NbMo3N4 (space group No. 10) | WC | formation enthalpy: -0.97 eV/atom
W2Mg3 (space group No. 69) | SCAN (remark: doubtful: it includes the strain energy of another functional's geometry) | formation enthalpy: 0.43 eV/atom
ordered In0.5Ga0.5N (space group No. 156) | LDA (remark: doubtful: it includes the strain energy of another functional's geometry) | formation enthalpy: -0.37 eV/atom
Pb2BiNbO6 (space group P4/mmm) | RPBE (remark: doubtful: it includes the strain energy of another functional's geometry) | formation enthalpy: -1.39 eV/atom
ordered Sn0.25Si0.75O2 (space group No. 5) | PBEsol | formation enthalpy: -2.50 eV/atom
ScIn3O6 (space group P-3m1) | SevenNet-0+D3(BJ) (machine-learned potential) | formation enthalpy: -2.07 eV/atom
Ba3Hf2Te7 (space group No. 139) | LDA (remark: doubtful: it includes the strain energy of another functional's geometry) | formation enthalpy: -1.24 eV/atom
rock salt SiC | PW91 (remark: doubtful: it includes the strain energy of another functional's geometry) | formation enthalpy: 0.50 eV/atom; vs experiment: SiC (β, cubic, F-43m): formation enthalpy = -65.3 kJ/mol, or -0.338 eV/atom (298 K)
Mn3S4 (space group Fd-3m) | PBE (remark: not the ground state) | formation enthalpy: -0.53 eV/atom
K5PS4Cl2 (space group No. 38) | PBEsol | formation enthalpy: -1.31 eV/atom
ordered Sn0.5Ge0.5S0.5Te0.5 (space group No. 160) | PBEsol | formation enthalpy: -0.26 eV/atom
PdPtSi (space group No. 189) | PBEsol | formation enthalpy: -0.77 eV/atom